DFT results

Compound; Theory; Minimum adatom–Au distance at the TS of the lowest-barrier hop [Å]; Saddle-point height over the outermost atom of the clean surface, lowest-energy hopping path [Å]; QTAIM (Bader) charge at the saddle point of the lowest-barrier hop [e]; Absolute Hirshfeld spin moment of the adatom at the saddle point of the easiest hop [μ_B]
a single In adatom on Au(100); r²SCAN+rVV10; 2.71; 2.22; 0.60; 0.00